DFT results

## antifluorite Li<sub>2</sub>Te
rSCAN results
lowest zone-centre optic mode frequency (negative when imaginary): 248.2 cm^-1